urusovite (AlAsCuO5) by HSE06 hybrid DFT -> largest unsigned sphere-projected magnetic moment among copper sites 0.78 μB
tetragonal Ag2Ca2La [P4/mbm, #127] by r2SCAN meta-GGA -> ε″ (interband, 3 eV) 4.8, ε″ (interband, 5 eV) 3.7
orthorhombic GeRu4V3 [Pmmm, #47] by r2SCAN meta-GGA -> free-carrier plasma frequency 3.78 eV, Fermi velocity v_F (rms) 2.87 ×10⁵ m/s, ρ_0λ product 11.4 ×10⁻¹⁶ Ω m², minimum plasma frequency 2.29 eV, max. plasma freq. 4.37 eV, ρ × λ (best axis) 8.84 ×10⁻¹⁶ Ω m²
ZnGa2Al4 [P21/m] by r2SCAN meta-GGA -> first-neighbor distance r(Ga–Al) 2.64 Å, first-neighbor distance r(Zn–Ga) 2.66 Å, first-neighbor distance r(Zn–Al) 2.70 Å
monoclinic Cl6EuLiTl2 [P2_1/c, #14] by r2SCAN+rVV10 -> formation enthalpy -1.86 eV/atom
tetragonal F8Na2NpSr [I-4m2, #119] by r2SCAN meta-GGA -> first-neighbor distance r(Np–F) 2.28 Å, first-neighbor distance r(Na–F) 2.45 Å, first-neighbor distance r(Sr–F) 2.47 Å
tetragonal Ru3Ta2Ti [P4/mmm, #123] by r2SCAN meta-GGA -> magnetization M 0.00 μB per atom
Sr5Mn2N6 [C2/c] by r2SCAN meta-GGA -> electron DOS mass m_de 0.89 m₀, CB effective density of states at 300 K 2.1e+19 per cm³, gap to the next-higher conduction band in the same spin channel 0.32 eV, hole mass 13 m₀, DOS effective mass m*_DOS (holes) 12 m₀, effective valence band density of states (300 K) 1.1e+21 per cm³
orthorhombic Pt3Si4Ti2 [Cmce, #64] by r2SCAN meta-GGA -> absorption cross section per particle volume (C_abs/V) for a small sphere immersed in water, 400 to 700 nm 12 μm²/μm³, absorption cross section per particle volume (C_abs/V) for a small sphere immersed in water, 700 to 1350 nm 3.9 μm²/μm³
orthorhombic MgNi2Y2 [Cmmm, #65] by r2SCAN meta-GGA -> formation enthalpy -0.33 eV/atom
monoclinic O8Pd3Sr2 [C2/m, #12] by r2SCAN meta-GGA -> C46 -0.7 GPa
monoclinic CN2Rb2 [C2/m, #12] by r2SCAN meta-GGA -> first-neighbor distance r(C–N) 1.24 Å, first-neighbor distance r(Rb–N) 2.94 Å
tetragonal Cu2Sb2Sr [P4/nmm, #129] by r2SCAN meta-GGA -> reflectance (λ = 450 nm) 49 %, reflectance (λ = 550 nm) 40 %, reflectance (λ = 633 nm) 31 %, reflectance (λ = 650 nm) 30 %
trigonal Fe5Hf3Mn3Ta [P3m1, #156] by r2SCAN meta-GGA -> cell volume per atom 14.4 A^3/atom
Nb2S2ICl [Imm2] by HSE06 hybrid DFT -> theoretical VBM–CBM gap 0.92 eV
orthorhombic AlIr5 [Cmmm, #65] by r2SCAN meta-GGA -> average volume of iridium atoms by Bader partitioning 16.1 Å^3, average volume of aluminum atoms by Bader partitioning 4.4 Å^3